Computed values

SevenNet-l3i5 (machine-learned potential) gives the (10-11) surface of α-Ti [P63/mmc] (19.8 Å film) a specific surface energy of 1.1 J m-2. Experiment gives Ti (P63/mmc) a mean surface energy of 1.7 J/m².
SevenNet-l3i5 (machine-learned potential) predicts that Cr$_{3}$V$_{4}$ [Cm] has a lowest zone-center optical phonon frequency (negative if imaginary) of 132.1 1/cm.